DFT results

According to MACE-MPA-0 (machine-learned potential), Al_{B} in c-BN (1 out of 27) has a ΔE_sub of 2.5 eV.
According to DFT (LDA), a sheet of Ge2PBr in Pmn21 (2 layers) has a theoretical bandgap of 1.1 eV.
According to DFT (PBEsol), P_{Se} (next to 2 Be and 2 Cd) in HgCd₂BeSe₄ in #25 (1 out of 16) has a unit-cell parameter a of 4.054 Å, a lattice constant b of 8.216 Å, a length of lattice vector c of 5.950 Å, a ⟨d⟩ from the doped site to its 4 NNs of 2.338 Å and a relative change in volume per atom of -1.127 %.
According to DFT (r2SCAN), a (112̄0)-oriented LuCsS₂ surface in #166 (slab thickness = 6.0 Å) has a surface energy γ of 0.7 J/m2.